Computed values

formula & system & theory & remark & log10 of the reaction probability per collision from the gas (300 °C, if the layer doesn't block it) \\
\hline
(CH3)2NNH2* → N(CH3)2* + NH2* on Ru(0001) precovered with 5.9 Cl atoms/nm² & 1.02 nm² cell & harmonic transition-state theory on optB88-vdW//rev-vdW-DF2 & the same calculation in rev-vdW-DF2 missed its lab check on clean surfaces' barriers; any barrier to entering the layer is left out; may be too fast, as any rise to the separated fragments isn't counted & 0.0 \\
H elimination from AlH3(N(CH3)3)* on Mo(110) precovered by 10.7 F/nm², yielding AlH2(N(CH3)3)* + H* & 1.12 nm² cell & harmonic transition-state theory on r2SCAN+rVV10//rev-vdW-DF2 & the same calculation in rev-vdW-DF2 missed its lab check on clean surfaces' barriers; the layer has a lower arrangement that the search missed; the layer rearranges into a higher form than its reference, and a lower one may exist; may be too fast, as any rise to the separated fragments isn't counted & 0.0 \\